DFT results

crystal & case & functional & result \\
\hline
monoclinic P21/c ZrO$_{2}$ co-doped with Sc (12.5%) and W (6.25%) on the cation sublattice & unstressed, disorder represented by a single Zr$_{26}$Sc$_{4}$W$_{2}$O$_{64}$ quasirandom cell & r2SCAN+rVV10 & mean Bader charge of Sc 2.13 e; mean Bader charge of Zr 2.68 e; mean Bader charge of W 3.13 e; mean Bader charge of O -1.32 e \\
monoclinic P21/c HfO$_{2}$ co-doped with Sc (3.12%) and P (3.12%) on the cation sublattice & unstressed, disorder represented by a single Hf$_{30}$ScPO$_{64}$ quasirandom cell & r2SCAN+rVV10 & mean Bader charge of Sc 2.13 e; mean Bader charge of Hf 2.72 e; mean Bader charge of P 3.86 e; mean Bader charge of O -1.37 e \\
antipolar orthorhombic (Pbca) Hf0.5Zr0.5O2 with Sc on 3.12% of the cation sites and P on 3.12% of the cation sites & stress-free, one quasi-random Hf15Zr15ScPO64 cell & r2SCAN+rVV10 & mean Bader charge of Sc 2.13 e; mean Bader charge of Hf 2.73 e; mean Bader charge of Zr 2.69 e; mean Bader charge of P 3.83 e; mean Bader charge of O -1.36 e \\